{"formula": "HfNi2Si2", "sg": "P4/nmm", "case": "Ti substituting for Hf, 1 in 8", "xc": "HSE06", "ΔE_sub [eV]": 0.82}
{"formula": "intermetallic LaAu₄Ga₃", "sg": "P4/mmm", "case": "neutral Au on the Ga site (AuGa) (8-fold site), 32-atom supercell, referenced to the pure elements", "xc": "PET-OMat-S (machine-learned potential)", "formation energy E_f [eV]": 0.68}
{"formula": "Pb4SSe2Te", "sg": "P4/mmm", "xc": "SevenNet-0 (machine-learned potential)", "average volume per atom [Å³/atom]": 30.8}
{"formula": "intermetallic NiCu₄Al₂", "sg": "R3m", "xc": "GGA-PBEsol", "DOS near E_F (about ±0.2 eV) [states/eV per atom]": 0.398}
{"formula": "magnesium indium gallium telluride MgInGaTe₄", "sg": "I4̄", "case": "neutral Ga on the In site (GaIn), 35-atom supercell, referenced to the pure elements", "xc": "r²SCAN", "formation energy E_f [eV]": 0.18}
{"formula": "MnSeTe", "sg": "P3m1", "case": "two-dimensional (2D) nanosheet, 1-layer", "xc": "rVV10", "remark": "doubtful", "magnetocrystalline anisotropy per atom (positive favours an easy axis over an easy plane) [meV atom⁻¹]": 0.375}
{"formula": "4Hc-tantalum(IV) selenide", "sg": "P6₃mc", "case": "Te-on-Se substitution (TeSe) (site 2 of 4), site fraction 1/24", "xc": "HISS", "DOS near E_F (about ±0.4 eV) [states/eV per atom]": 0.531}
{"formula": "MgAl₂O₄ (magnesium aluminium oxide)", "sg": "I4₁/amd", "case": "Br-on-O substitution (BrO), site fraction 1/16", "xc": "r²SCAN", "remark": "doubtful", "ΔE_sub [eV]": 9.43}
{"formula": "CuMoO4", "sg": "Cmcm", "xc": "GGA-PBEsol", "largest local spin magnetic moment μ_spin [Bohr magnetons]": 0.625}
{"formula": "Hf2CN", "sg": "I41/amd", "xc": "GGA-PBEsol", "DOS near E_F (about ±0.4 eV) [states/eV per atom]": 0.218}
{"formula": "SeTeY₂", "sg": "R3m", "case": "P-on-Se substitution (PSe), site fraction 1/7", "xc": "MS-B86bl", "remark": "doubtful: it includes the strain energy of another functional's geometry", "ΔE_sub [eV]": -0.24}
{"formula": "intermetallic SrAg₈Ga₄", "sg": "C2/m", "case": "neutral missing Ag atom (VAg) (14-fold site), 26-atom supercell", "xc": "GGA-PBEsol", "DOS near E_F (about ±0.4 eV) [states/eV per atom]": 0.318}